Ba2ScTaO6 in P4/mmm, neutral Sc-on-Ba antisite, 30-atom cell by DFT (PBE) → average outward movement of the atoms coordinating the defect site -0.060 Å, largest atomic shift in the host crystal 0.384 Å
Al4Cu2Ni in R3m, No. 160, neutral Ni-on-Al antisite defect (Ni_Al) (site 3 of 4), 28 atoms/cell by DFT (PBE) (remark: doubtful: the cell, or its vacuum, may be too small for this result) → average outward movement of the atoms coordinating the defect site -0.045 Å